Simulation summary

## chalcopyrite CuGaTe2
evGW0@r2SCAN results
theoretical band gap: 1.2 eV
observed: band gap = 1.23 eV (chalcopyrite)